compound, case, functional, remark, mean optical permittivity
polar orthorhombic (Pca21) HfO2 with Gd on 3.12% of the cation sites and Nb on 3.12% of the cation sites, "stress-free, one quasi-random Hf30GdNbO64 cell", HSE06, not checked against measurements, 4.45
polar orthorhombic HfO2 (space group 29) with cation-site Tm at 12.5% and compensating O vacancies on 3.12% of the O sublattice, "stress-free, Hf28Tm4O62 SQS supercell, one configuration", r2SCAN+rVV10, not checked against measurements, 4.60
polar orthorhombic (Pca21) HfO2 with Gd on 12.5% of the cation sites and Ta on 12.5% of the cation sites, "stress-free, one quasi-random Hf24Gd4Ta4O64 cell", LDA, not checked against measurements, 5.25
tetragonal (P42/nmc) Hf0.5Zr0.5O2 with Mg on 3.12% of the cation sites and compensating vacancies on 1.56% of the O sites, "clamped to the polar phase's (111) plane at 0% biaxial strain, in its own lowest orientation, one quasi-random Zr16Hf15MgO63 cell", PBEsol, not checked against measurements, 5.30
polar orthorhombic ZrO2 (space group 29) with cation-site B at 6.25% and compensating O vacancies on 1.56% of the O sublattice, "stress-free, Zr30B2O63 SQS supercell, one configuration", HSE06, not checked against measurements, 4.53
"Y- and Ta-codoped o-Hf0.5Zr0.5O2 (Pca2₁), Y at 3.12% and Ta at 3.12% of the cation sublattice", "stress-free, Hf15Zr15YTaO64 SQS supercell, one configuration", r2SCAN+rVV10, not checked against measurements, 4.90
gallium-doped tetragonal ZrO2 (space group P42/nmc) with Ga on 6.25% of its cation sites and compensating vacancies on 1.56% of its O sites, "+3% biaxial strain relative to the polar phase's (111) plane, lowest-energy orientation for this phase, one Zr30Ga2O63 SQS cell", r2SCAN+rVV10, "not checked against measurements; the tetragonal cell is distorted, and is tetragonal only on average", 4.94
"tetragonal P42/nmc HfO2 with Gd and Nb substituting 12.5% and 12.5% of the cations, respectively", "stress-free, Hf24Gd4Nb4O64 SQS supercell, one configuration", PBEsol, "not checked against measurements; the tetragonal cell is distorted, and is tetragonal only on average", 5.28
tetragonal (P42/nmc) HfO2 with Ca on 3.12% of the cation sites and compensating vacancies on 1.56% of the O sites, "clamped to the polar phase's (111) plane at 0% biaxial strain, in its own lowest orientation, one quasi-random Hf31CaO63 cell", PBEsol, "not checked against measurements; the tetragonal cell is distorted, and is tetragonal only on average", 5.09
tetragonal (P42/nmc) HfO2 with Sc on 12.5% of the cation sites and Nb on 12.5% of the cation sites, "stress-free, one quasi-random Hf24Sc4Nb4O64 cell", HSE06, "not checked against measurements; the tetragonal cell is distorted, and is tetragonal only on average", 4.53
"Y-W co-doped m-Hf0.5Zr0.5O2 (P21/c), 12.5 cat% Y and 6.25 cat% W", "stress-free, Hf13Zr13Y4W2O64 SQS supercell, one configuration", LDA, not checked against measurements, 5.23
"tetragonal P42/nmc HfO2 with La and Nb substituting 6.25% and 6.25% of the cations, respectively", "-2% biaxial strain relative to the polar phase's (001) plane, lowest-energy orientation for this phase, one Hf28La2Nb2O64 SQS cell", PBEsol, "not checked against measurements; the tetragonal cell is distorted, and is tetragonal only on average", 5.18
"La-Nb co-doped m-Hf0.5Zr0.5O2 (P21/c), 12.5 cat% La and 12.5 cat% Nb", "stress-free, Hf12Zr12La4Nb4O64 SQS supercell, one configuration", r2SCAN+rVV10, not checked against measurements; the monoclinic phase is strongly distorted, 4.87
tetragonal (P42/nmc) HfO2 with Ce on 25% of the cation sites, "stress-free, one quasi-random Hf24Ce8O64 cell", LDA, "not checked against measurements; the cell is held, and may deform if free", 5.94
polar orthorhombic HfO2 (space group 29) with cation-site Zn at 9.38% and compensating O vacancies on 4.69% of the O sublattice, "stress-free, Hf29Zn3O61 SQS supercell, one configuration", PBEsol, not checked against measurements, 5.04
polar orthorhombic Hf0.5Zr0.5O2 (space group 29) with cation-site Yb at 6.25% and compensating O vacancies on 1.56% of the O sublattice, "stress-free, Hf15Zr15Yb2O63 SQS supercell, one configuration", PBEsol, not checked against measurements, 5.24
"Al- and Ta-codoped o-HfO2 (Pca2₁), Al at 6.25% and Ta at 6.25% of the cation sublattice", "stress-free, Hf28Al2Ta2O64 SQS supercell, one configuration", PBEsol, not checked against measurements, 5.13
tetragonal (P42/nmc) HfO2 with Ca on 3.12% of the cation sites and Nb on 6.25% of the cation sites, "stress-free, one quasi-random Hf29Nb2CaO64 cell", HSE06, "not checked against measurements; the tetragonal cell is distorted, and is tetragonal only on average", 4.50
aluminum-doped tetragonal ZrO2 (space group P42/nmc) with Al on 6.25% of its cation sites and compensating vacancies on 1.56% of its O sites, "-3% biaxial strain relative to the polar phase's (111) plane, lowest-energy orientation for this phase, one Zr30Al2O63 SQS cell", LDA, not checked against measurements, 5.39
monoclinic (P21/c) HfO2 with Cr on 6.25% of the cation sites and compensating vacancies on 1.56% of the O sites, "stress-free, one quasi-random Hf30Cr2O63 cell", r2SCAN, not checked against measurements, 4.57
gallium-doped tetragonal Hf0.75Zr0.25O2 (space group P42/nmc) with Ga on 6.25% of its cation sites and compensating vacancies on 1.56% of its O sites, "stress-free, Hf23Zr7Ga2O63 SQS supercell, one configuration", r2SCAN, "not checked against measurements; the tetragonal cell is distorted, and is tetragonal only on average; the cell is held, and may deform if free; the atoms moved further after the cell was relaxed, which leaves some stress", 4.71
"Al-V co-doped m-ZrO2 (P21/c), 9.38 cat% Al and 9.38 cat% V", "stress-free, Zr26Al3V3O64 SQS supercell, one configuration", LDA, not checked against measurements, 5.49
"tetragonal P42/nmc ZrO2 with Ge and Ti substituting 3.12% and 3.12% of the cations, respectively", "stress-free, Zr30GeTiO64 SQS supercell, one configuration", LDA, "not checked against measurements; the cell is held, and may deform if free", 5.60
"Ce-doped m-ZrO2 (P21/c), 12.5 cat% Ce", "stress-free, Zr28Ce4O64 SQS supercell, one configuration", HSE06, not checked against measurements, 4.61